Calculated properties

With HSE06, we obtain for B on C's site near the interface of SiO2 on the polar faces of 4H-SiC (1.3 Å into the 4H-SiC from interface 1, the Si face, (0001), of 4H-SiC against SiO2) (remark: one site in one model; shallow levels aren't counted) a trap charge state in equilibrium with E_F at E_v of 4H-SiC of 0.00 e and a stable charge state at the CBM of 4H-SiC of -1 e.